According to PBEsol, Mg4Pt3AuGa2 (space group #5) has a volume of 17.6 Å³/atom.

According to r2SCAN+D3(BJ), A15 Mo3Sn (space group #223) (-1% equibiaxial strain in (001)) has a volume of 16.1 Å³/atom.